Calculations on CsCl-type SrTe (P = 2 GPa) with r²SCAN yield an effective mass of electrons of 0.37 mₑ.
Calculations on orthorhombic ordered Ba0.5Ca0.5SnO3 (Amm2) with GGA-PBEsol yield an effective mass of electrons of 0.19 mₑ.
Calculations on monoclinic K2AuGaF6 (C2/m) with HSE yield an effective mass of electrons of 0.87 mₑ.
With r²SCAN+D3(BJ), we obtain for alpha-BeI2 an effective mass of electrons of 0.88 mₑ.
With r²SCAN+rVV10, we obtain for C2H6Hg (P21/c) (at 1 GPa) an effective mass of electrons of 0.81 mₑ.
Calculations on orthorhombic BaCu2TiS4 (I222) with sX-LDA yield an effective mass of electrons of 1.10 mₑ.
Calculations on Na3InCl6 (R-3) with DFT-LDA yield an effective mass of electrons of 0.56 mₑ.
With DFT-LDA, we obtain for monoclinic AuCl3 (P2_1/c) (+0.5% (001) biaxial strain) an effective mass of electrons of 2.41 mₑ.
With MS0, we obtain for ZrP2O6F2 (P-3m1) an effective mass of electrons of 1.12 mₑ.
With GGA-PBEsol, we obtain for orthorhombic ordered CdS0.25Se0.5Te0.25 (Amm2) (P = 8 GPa) (remark: doubtful: the gap is so narrow that the bands may be inverted) an effective mass of electrons of 0.08 mₑ.
With DFT-LDA, we obtain for Fr2NiH4 (I4/mmm) (at 4.5 GPa) an effective mass of electrons of 0.41 mₑ.
Calculations on orthorhombic NiSeO3 (Pnma) (-1.5% (001) biaxial strain) with r²SCAN (remark: not the ground state; doubtful) yield an effective mass of electrons of 2.22 mₑ.